Calculated properties

r2SCAN predicts that Al<sub>3</sub>Mn<sub>3</sub>Si<sub>2</sub>Ge in #42 (remark: doubtful) has a hole effective mass (harmonic mean over directions) of 1.066 m₀.

PET-OMat-S (machine-learned potential) gives Co6Pd2Ni in C2/m a Θ<sub>D</sub> (elastic) of 419.2 K.

r2SCAN gives a (100)-cut slab of BiIn<sub>3</sub>Ba (thickness ~7 Å, Pb replacing the outermost In atoms) (remark: doubtful) a mean density of states in a window of roughly ±0.2 eV centred on E<sub>F</sub> of 0.555 states/eV per atom.

PBEsol+DMFT gives a boron-on-silicon substitution (B<sub>Si</sub>) (site 1 of 2) in MoTa<sub>2</sub>Si<sub>2</sub>C<sub>5</sub> in #156 (substituted fraction x = 1/8) a maximum long-time d-shell magnetic moment in the paramagnetic phase of 0.270 μ_B and a max. d-shell μ<sub>inst</sub> of 1.752 μ_B.